First-principles data

Ga3Al (Cmmm) by r2SCAN => reflectance at 450 nm 94 %, reflectance at 550 nm 94 %, reflectance at 633 nm 95 %, reflectance at 650 nm 95 %
NaCr$_{2}$PaO$_{8}$ (I-4m2, no. 119) by HSE06 => calculated VBM–CBM gap 2.42 eV